First-principles data

NbW3S7Se in Cm, Sb substituting for S (site 4 of 7), 1 in 14 | rVV10 | density of states within about 0.4 eV of the Fermi energy: 0.305 states/eV per atom
Ta11Nb intermetallic in Cmmm, substitutional lead on the tantalum site (Pb_{Ta}) (site 2 of 5), 3.03% Pb doping | PBEsol | density of states within about 0.4 eV of the Fermi energy: 1.151 states/eV per atom